First-principles data

Crystal  Symmetry  System  Method  Electron work function [eV]
Au5CdAl2(101) slab  Immm  -  r2SCAN  4.5
SrY2O2  I4/mmm  (103) surface  PBEsol  2.9
Ti5O  C2/c  (310) surface  r2SCAN  3.3
LuNi5  P6/mmm  (20-21) surface  r2SCAN  4.1
Y3Te2(001) slab  Pnma  -  r2SCAN  3.1
NaZnSb  P4/nmm  (001) surface  r2SCAN  2.8
ZrCoP(210) slab  Pnma  spin-unpolarized  r2SCAN  3.9
TiNb2C2  R-3m  (01-15) surface  PBEsol  4.3